Calculated properties

* Si0.5Ge0.5(100)-(2×1), with one H on each dimer atom, after adsorbing 4.9 HF per nm², 1.23 nm² cell: r2SCAN+rVV10 (remark: a rebuilt layer, which a real surface needn't reach; from a provisional projection; one random arrangement of the alloy) mean ICOHP of the intact back bonds to Ge before the modification (lifted surface Si bonded to 3 F of the added atoms) -5.14 eV, mean ICOHP of the intact back bonds to Ge after the modification (lifted surface Si bonded to 3 F of the added atoms) -6.21 eV
* N/Ge(100), coverage 12.5 N nm⁻², adsorbed on the clean p(2×2) buckled-dimer reconstruction, 1.28 nm² supercell: r2SCAN+rVV10 (remark: a rebuilt layer, which a real surface needn't reach; from a provisional projection) mean ICOHP of the intact back bonds to Ge before the modification (lifted surface Ge bonded to 2 N of the added atoms) -4.55 eV, mean ICOHP of the intact back bonds to Ge after the modification (lifted surface Ge bonded to 2 N of the added atoms) -3.54 eV